Computed values

Compound & Space group & Case & Functional & Calculated electronic band gap [eV] \\
\hline
CuCN & P6mm & - & optB88-vdW & 1.14 \\
CsRb₃Br₈ & Cm & - & HSE06 & 2.57 \\
HfZrCSe & R3m & on the lattice of HfZrCS & PBEsol & 0.00 \\
Ag₄TeS₇ & P1 & (001) plane strained biaxially by +3.6% & PBEsol & 1.06 \\
ZrRhCuSi₂ & I-4m2 & - & HSE12 & 0.00 \\
NaTiFeBiO₆ & R3 & - & AM05 & 0.00 \\
orthorhombic Bi₂SiO₅ & Cmc2₁ & - & HSE06 & 4.03 \\
BaSrF₂ & R-3m & (0001) plane strained biaxially by +3% & optB86b-vdW & 0.00 \\
SnSi2Ge3 & I-4m2 & -1% uniaxial strain along [001] & r²SCAN & 0.38 \\
Hf₂TaSe₄Te₂ & C2/m & - & M11-L & 0.00 \\
Al₂PSb & P3m1 & - & HSE06 & 0.93 \\
InAl5As4P2 & P3m1 & - & HSE06 & 2.20 \\
AgCu2SbTe4 & I-42m & at 6 GPa & r2SCAN+SOC & 0.00 \\
LaTaAs & P4/nmm & - & HSE06 & 0.00 \\
Na₃AgAu₂F₆ & C2/m & - & SCAN0 & 3.99 \\
Ti₂Cu₃ & C2/m & in the Ti₂Pd₃ lattice & r²SCAN & 0.00 \\
YAlF₆ & Fm-3m & (001) plane strained biaxially by -1.5% & HISS & 10.76 \\
Rb₄AuI₃ & Cmmm & at p = 4 GPa & CAM-B3LYP & 6.72 \\
ZrTiN₂ & C2/m & - & HSE06 & 0.00 \\
MgPtPdGa & Pmmm & - & HSE06 & 0.00 \\
Au₂ZnSiS₄ & Pmn2₁ & - & r2SCAN0 & 3.43 \\
MgCd₂Se₂Te & Imm2 & - & r²SCAN & 1.54 \\
Ti2Cr3Mo & R-3m & - & PBEsol+DMFT & 0.00 \\
Li₆PO₅F & F-43m & - & SOGGA & 5.27 \\
GaGe & P4/nmm & in the SnGe lattice & HSE12s & 0.00 \\
Na₃AuC₄N₄ & R3c & - & evGW@r2SCAN & 7.82 \\
PbHgSe₂ & R3m & - & MS-PBEl & 0.70 \\
L12 ZrPt₃ & - & (001) plane strained biaxially by -1.5% & HSE06 & 0.00 \\
BiSb3S4Te2 & Cm & +2% uniaxial strain along [010] & HSE06+D3(BJ) & 0.92 \\
NaCsTa₂S₄ & P-3m1 & - & HSE06 & 0.00 \\
BaMg₂Sb₂ & I4/mmm & - & B1WC & 1.07 \\
Ni2AgAl3 & P4/mmm & - & r²SCAN & 0.00 \\